First-principles data

At the PBEsol at r²SCAN's lattice level, a vacancy of Be next to interstitial H in wurtzite BeO (P63mc) (charge -1, Cs symmetry, local vibrational mode: the 2nd highest of 3, a bend or wag of H across its bond to O) (remark: may lie within the host's longitudinal optical band) shows a harmonic wavenumber of 1082 cm-1.

According to DD-PBE0 on HSE06 geometries, a pair made of oxygen-site carbon and oxygen-site carbon in alpha-Al2O3 (R-3c) (charge +1, spin 1/2, about C1 symmetry, nucleus: Al with 5 O at 1.83 to 2.06 Å and 1 C at 2.09 Å, 2.09 Å from the atom with the most spin) (remark: the isotropic part lacks core polarization) has an isotropic ²⁷Al hyperfine coupling a of 134 MHz and an axial ²⁷Al hyperfine coupling b (A∥ = a + 2b) of 11.0 MHz.

According to RPBE on PBEsol geometries, Ga on Ag's site at the 1/2⟨110⟩ edge dislocation in Ag (Fm-3m) (Burgers vector 1/2⟨110⟩, line along ⟨112⟩, glide plane (111), one defect per 9.9 Å of line) (remark: the same calculation in r2SCAN missed its lab check) has a binding energy to the dislocation (positive if they attract) of 0.12 eV.

According to optB88-vdW//rev-vdW-DF2, SiH3SiHSiH3 adsorbed on Si-terminated NbSi2(10-12) precovered with 9.1 Cl per nm² (1.53 nm² cell) (remark: the same calculation in rev-vdW-DF2 missed its lab check on clean surfaces; the surface itself rearranges; the layer rearranges into a higher form than its reference, and a lower one may exist; the layer has a lower arrangement that the search missed; the search may have missed a lower arrangement of the layer; may include a further rebuilding of the surface) has a formation energy (against SiH4(g) and H2(g)) of -0.06 eV.

According to r²SCAN+rVV10//rev-vdW-DF2, the reaction CH3CH(CH3)OH* → CH3CH(CH2)OH* + H* on Ru(0001) precovered with 1.3 cod per nm² (1.59 nm² cell, cod: 1,5-cyclooctadiene) (remark: the same calculation in rev-vdW-DF2 missed its lab check on clean surfaces' barriers; any barrier to entering the layer is left out) has an energy of the transition state relative to the gas-phase reactant of -0.20 eV.

According to PBEsol ΔSCF on HSE06 geometries, a C atom (bonded to 3 Si at 1.78 Å; 2.0 Å from the defect's centre; 3.2 Å into the 4H-SiC from the interface at the C face (000-1) of 4H-SiC) at a Si vacancy (charge -3; spin moment 1 μB; 3.8 Å into the 4H-SiC from the interface at the C face (000-1) of 4H-SiC) in a stack of SiO2 on the polar faces of 4H-SiC (remark: atoms' shifts narrowly missed their lab check; one small model of the interface) has an initial-state part of the C 1s shift (relative to the mean line inside the 4H-SiC without the defect) of -2.54 eV and a final-state (screening) part of the C 1s shift (relative to the mean line inside the 4H-SiC without the defect) of -0.30 eV.

According to r²SCAN-D4/SMD//B3LYP-D4, the aqueous cleavage of the Ga-O bond of Ga(OH)2(H2O)-OSn(OH)3 (a cluster model of an oxide of In, Ga, Zn or Sn, such as IGZO or ITO) by HF2⁻ (3 further explicit waters, etchant at 1 mol/L, a path on which the metal first binds the new group) (remark: this method missed its lab check; the metal has fewer neighbors than in many solids, so may react far more easily than its film; the metal may hold too few waters; ωB97M-V's barriers on metals are below measured ones; forms with a further bridge, which can be much lower, were left out) has a Gibbs energy barrier at 25 °C (largest rise from the reactants or any minimum reached first) of 38.7 kJ/mol and a log10 of the Eyring rate per bond in s⁻¹ (25 °C, 1 mol/L of etchant) of 6.0.

At the transition-state theory with Eckart tunneling on ωB97M-V//ωB97X-D3(BJ) level, the gas-phase formation of Si(CH3)2(OH)2 and CH4 from Si(CH3)3(OH) and H2O by protonolysis (remark: this method missed its lab check on rates) shows a log10 of the reaction probability per collision (100 °C, high-pressure limit) of -29.8, a log10 of the reaction probability per collision (200 °C, high-pressure limit) of -24.8, a log10 of the reaction probability per collision (300 °C, high-pressure limit) of -21.5 and a log10 of the reaction probability per collision (400 °C, high-pressure limit) of -19.1.